Computed values

Compound & System & Method & Separation of the hydrogen and fluorine atoms between which the reaction forms a bond [Å] & Mayer bond order for the hydrogen–fluorine bond established in the course of the reaction \\
\hline
product complex for the gas-phase protonolysis reaction Mo(OH)F5 + H2O → Mo(OH)2F4 + HF & singlet & ωB97X-D3(BJ) & 0.97 & 0.84 \\